Computed values

compound; symmetry; method; result
Co7Ta6; R-3m; r2SCAN meta-GGA; ΔEf -0.1 eV per atom
HfS5Zn3; P-6m2; r2SCAN+rVV10; net magnetic moment μ 0.0 μB per atom